gaseous TiClBr2 (name: dibromochlorotitanium) was studied in ωB97X-D3(BJ), where its distance between the titanium and chlorine atoms equals 2.187 angstrom, its centre-to-ligand Ti–Br distance equals 2.335 angstrom, its Br–Ti–Br angle equals 120 deg and its bond angle ∠(Br–Ti–Cl) equals 120 deg. Within ωB97X-D3(BJ), the gas-phase abstraction TiCl3 + H → TiCl2 + HCl is found to have a reacting Ti-Cl bond length in reactant 1 of 2.19 angstrom, a Mayer bond order (MBO) of the reactive Ti–Cl bond in the first reactant of 1.11 and a first reactant's Hirshfeld charge on titanium of 0.49 e.